First-principles data

We ran r2SCAN on the (10-11) hexagonal gadolinium oxysulfide surface (film 5.9 angstroms in thickness) and found that its EA is 1.6 eV.

We ran r2SCAN on the (010) CsK2Cl3 surface in Immm, No. 71 (film 9.8 angstroms in thickness) and found that its EA is 0.7 eV.

We ran HISS on the (001) surface of RbBS3 in P21/c (11.2 Å film) and found that its EA is 2.1 eV.

When the (0001) face of Mg3Bi2 (magnesium bismuthide) in R-3c, No. 167 (film 14.3 angstroms in thickness) is calculated with MS-PBEl, the EA is 4.6 eV.

We ran HSE06 on the (100) Li3UO4 surface in I4/mmm, No. 139 (film 8.9 angstroms in thickness) and found that its EA is 1.4 eV.

When a (111) film of Sr2Rh (about 8 Å thick, with Na for the outermost Sr) is calculated with PBEsol, the EA is 2.7 eV.

When the (010) CaCuBi surface in Pnma, No. 62 (film 6.9 angstroms in thickness) is calculated with PBEsol+D3(BJ), the EA is 3.4 eV.

We ran r2SCAN on the (010) surface of BaSI in C2/m (9.5 Å film) and found that its EA is 2.8 eV.

We ran SCAN on a free-standing 2D crystal of bulk Janus 2H-MoSSe (2-layer slab) (remark: doubtful) and found that its EA is 5.3 eV.

When the (100) Cd2HgTe3 surface in Cmc2_1, No. 36 (film 13.8 angstroms in thickness) is calculated with r2SCAN, the EA is 4.1 eV.

When the (11-20) HgZn2Se2Te surface in P3m1, No. 156 (film 6.3 angstroms in thickness) is calculated with PBEsol, the EA is 4.1 eV.

We ran HSE06 on the (110) orthorhombic lead chloride surface (film 3.6 angstroms in thickness) and found that its EA is 2.8 eV.

We ran HSE06 on the (001) surface of PbAl2TiO6 in C2/c (5.5 Å film) and found that its EA is 2.3 eV.

We ran LDA on the (100) SrCu2SiS4 surface in I-42m, No. 121 (film 6.1 angstroms in thickness) and found that its EA is 3.4 eV.

We ran LDA on the (100) SrCaZnP2 surface in Cmc2_1, No. 36 (film 8.2 angstroms in thickness) and found that its EA is 3.2 eV.

We ran TASK on the (111) face of Li2PtH6 (lithium hexahydridoplatinate(IV)) in Fm-3m, No. 225 (film 7.6 angstroms in thickness) and found that its EA is 2.0 eV.

We ran r2SCAN on the (100) K2LaReN4 surface in I-4, No. 82 (film 9.1 angstroms in thickness) and found that its EA is 2.5 eV.

When a free-standing 2D crystal of NiTa2F12 in P-1, No. 2 (2-layer slab) is calculated with HSE03, the EA is 4.1 eV.

When a free-standing 2D crystal of HfS2 (hafnium disulfide) in R-3m, No. 166 (3-layer slab) is calculated with r2SCAN+D3(BJ), the EA is 5.2 eV.

We ran HSE06 on the (001) monoclinic europium(II) iodide surface (film 7.7 angstroms in thickness) and found that its EA is 2.2 eV.

When a sheet of Mg2BrI3 in Pm (3 layers) is calculated with r2SCAN+rVV10, the EA is 2.5 eV.

We ran PBEsol on the (110) face of SrSnO3 (strontium stannate) in Cmcm, No. 63 (film 6.1 angstroms in thickness) and found that its EA is 3.8 eV.

When a free-standing 2D crystal of ZnIn2S4 (zinc indium sulfide) is calculated with PBEsol (remark: doubtful), the EA is 4.3 eV.

When the (11-20) surface of ScInN2 in P3m1 (3.6 Å film) is calculated with HISS, the EA is 2.6 eV.